Computed values

CuAg2InP2O8 (space group C2/m)
functional: hybrid DFT (HSE06)
remark: doubtful: the cell and its end members may not have kept one structure
enthalpy of mixing ΔH_mix from the C2/m end members Ag₃InP₂O₈ and Cu₃InP₂O₈: -22.17 meV per atom